Simulation summary

| formula | space group | system | theory | electron affinity [eV] |
|---|---|---|---|---|
| KCdSbCl6 (11-20) | P312 | t_film = 13.7 Å | optB86b-vdW | 3.50 |